First-principles data

MnCrIr2O5F3 [Pmn21] by a learned potential, harmonic, on a structure that the potential relaxed and DFT didn't => frequency of the softest zone-centre optic mode with a machine-learning interatomic potential (negative when imaginary) 57 cm⁻¹, ML-potential frequency of the top Gamma-point phonon excluding the LO shift 768 cm⁻¹, lowest vibrational wavenumber among modes that double the unit cell (machine-learned force field, negative when imaginary) 21 cm⁻¹, imaginary soft-mode frequency from an ML potential (most negative value, 0 if none) 0 cm⁻¹, highest phonon frequency from a machine-learned interatomic potential 778 cm⁻¹, first moment of the normalised phonon DOS from a machine-learned potential 378 cm⁻¹
Tl2Cd2Te3 [I-4m2] by PET-MAD, harmonic, on a structure that the potential relaxed and DFT didn't => frequency of the softest zone-centre optic mode with a machine-learning interatomic potential (negative when imaginary) 22 cm⁻¹, ML-potential frequency of the top Gamma-point phonon excluding the LO shift 144 cm⁻¹, lowest vibrational wavenumber among modes that double the unit cell (machine-learned force field, negative when imaginary) -9 cm⁻¹, imaginary soft-mode frequency from an ML potential (most negative value, 0 if none) -9 cm⁻¹, highest phonon frequency from a machine-learned interatomic potential 155 cm⁻¹